Simulation summary

We ran DFT (r2SCAN) on Na<sub>2</sub>BrF<sub>8</sub> in C2/m, monoclinic and found that its formation energy from the elements is -1.60 eV per atom.
When Sr6MgAu in Amm2 is calculated with DFT (r2SCAN), the formation energy from the elements is -0.18 eV per atom.